formula, space group, method, Debye temperature from elastic wave velocities [K]
K2ScH5, P4/mmm, r2SCAN, 321.8
Rb2TlBr3, Immm, r2SCAN, 124.0
Zr5C4O, Immm, PBEsol, 695.8
GaIn4AsSb4, Cm, MACE-MPA-0 (machine-learned potential), 195.5